Computed values

When the homogeneous gas reaction CrO2Cl2 + H2O → CrO(OH)2Cl2 (addition route) is calculated with PBE0-D3(BJ)//ωB97X-D3(BJ) (remark: not checked against measurements), the enthalpy change of the reaction at 298 K is 80.7 kJ mol⁻¹.
We ran PBE0-D3(BJ) on the gas-phase reaction Cd(OiPr)2 → CdH(OiPr) + Me2CO (remark: not checked against measurements) and found that its reaction enthalpy ΔHr at T = 298 K is 43.0 kJ mol⁻¹ and its entropy change of the reaction at 298 K and 1 bar is 181 J/(mol K).
When the Co(tmeda)Cl2 + BH3 → CoH(tmeda)Cl + BH2Cl ligand-transfer reaction in the gas phase (tmeda: tetramethylethylenediamine) is calculated with ωB97M-V//ωB97X-D3(BJ) (remark: not checked against measurements), the enthalpy change of the reaction at 298 K is 82.0 kJ mol⁻¹, the Gibbs free energy of the products relative to the reactants at 100 °C and 1 bar is 72.3 kJ mol⁻¹, the Gibbs free energy of the products relative to the reactants at 200 °C and 1 bar is 69.4 kJ mol⁻¹, the Gibbs free energy of the products relative to the reactants at 300 °C and 1 bar is 66.4 kJ mol⁻¹ and the Gibbs free energy of the products relative to the reactants at 400 °C and 1 bar is 63.3 kJ mol⁻¹.
When the gas-phase reaction BHI2 → BI + HI is calculated with ωB97M-V//PBE0-D3(BJ) (remark: not checked against measurements), the reaction enthalpy ΔrH at T = 298 K is 335.0 kJ mol⁻¹.
We ran CCSD(T)//PBE0-D3(BJ) on the gas-phase reaction CuCp2 + H2O → CuCp(OH) + CpH (remark: not checked against measurements; a large T1 diagnostic) and found that its reaction enthalpy ΔHr at T = 298 K is 75.7 kJ mol⁻¹.
When the gas-phase reaction WHBr3 → WBr2 + HBr is calculated with ωB97M-V//PBE0-D3(BJ) (remark: not checked against measurements; a ground state's spin is unsure), the reaction enthalpy ΔHr at T = 298 K is 271.9 kJ mol⁻¹, the ΔG (298 K, 1 bar) is 227 kJ mol⁻¹, the ΔG (500 K, 1 bar) is 196 kJ mol⁻¹ and the ΔG (700 K, 1 bar) is 165 kJ mol⁻¹.
When the gas-phase abstraction Ni(tmeda)Cl2 + CH3 → Ni(tmeda)Cl + CH3Cl (tmeda: tetramethylethylenediamine) is calculated with PW6B95-D3(BJ)//ωB97X-D3(BJ) (remark: the same calculation in ωB97M-V missed its lab check on transition metals' reaction enthalpies), the enthalpy change of the reaction at 298 K is -8.7 kJ mol⁻¹.
When the gas-phase conversion of HfCl4 to HfCl3I via protonolysis by HI with release of HCl is calculated with PBE0-D3(BJ)//ωB97X-D3(BJ) (remark: the same calculation in ωB97M-V missed its lab check on transition metals' reaction enthalpies), the enthalpy change of the reaction at 298 K is 13.1 kJ mol⁻¹.
When the gas-phase reaction SnMe3(nBu) → SnHMe3 + C4H8 (C4H8: 1-butene) is calculated with ωB97M(2)//PBE0-D3(BJ) (remark: not checked against measurements), the reaction enthalpy ΔHr at T = 298 K is 101.6 kJ mol⁻¹.
When the gas-phase reaction InCp + NH3 → In(NH2) + CpH is calculated with r2SCAN-D4//PBE0-D3(BJ) (remark: not checked against measurements), the reaction enthalpy ΔHr at T = 298 K is 120.4 kJ mol⁻¹.
We ran PW6B95-D3(BJ)//ωB97X-D3(BJ) on the gas-phase ligand exchange NbCl5 + Zn(C2H5)2 → Nb(C2H5)Cl4 + Zn(C2H5)Cl (remark: not checked against measurements) and found that its enthalpy change of the reaction at 298 K is -58.8 kJ mol⁻¹.
When the gas-phase reaction Te(tBu)2 + H2O → Te(tBu)(OH) + isobutane is calculated with PBE0-D3(BJ) (remark: not checked against measurements), the reaction enthalpy ΔHr at T = 298 K is 17.9 kJ mol⁻¹ and the entropy change of the reaction at 298 K and 1 bar is 35 J/(mol K).
When the gas-phase reaction Ti(MeCp)(OtBu)3 → Ti(MeCp)(OH)(OtBu)2 + Me2C=CH2 is calculated with ωB97M(2)//PBE0-D3(BJ) (remark: not checked against measurements), the reaction enthalpy ΔHr at T = 298 K is 81.0 kJ mol⁻¹.
When the silylation channel of the gas-phase TaF5 + Si2H6 reaction leading to Ta(SiH3)F4 + SiH3F is calculated with r2SCAN-D4//ωB97X-D3(BJ) (remark: not checked against measurements), the enthalpy change of the reaction at 298 K is 57.8 kJ mol⁻¹.
We ran PBE0-D3(BJ) on the gas-phase reaction Mo(C6H6)(CO)3 → Mo(C6H6)(CO)2 + CO (remark: the same calculation in ωB97M-V missed its lab check) and found that its reaction enthalpy ΔrH at T = 298 K is 231.7 kJ mol⁻¹ and its ΔrS(298 K, 1 bar) is 160 J/(mol K).
When the silylation channel of the gas-phase Si(CH3)4 + SiH4 reaction leading to CH3Si(CH3)2SiH3 + CH4 is calculated with PBE0-D3(BJ)//ωB97X-D3(BJ) (remark: not checked against measurements), the enthalpy change of the reaction at 298 K is -4.7 kJ mol⁻¹.